{"compound": "Zr diffusion along the (10-11)[1-210] symmetric tilt grain boundary in hcp Ru", "method": "PBEsol", "remark": "the same calculation in r2SCAN missed its lab check", "relative stability of substitutional Zr (energy above the lowest-energy Zr state there) [eV]": 0.00, "relative energy of the substitutional Zr–vacancy pair on Ru sites, referenced to the most stable Zr state there [eV]": 1.75}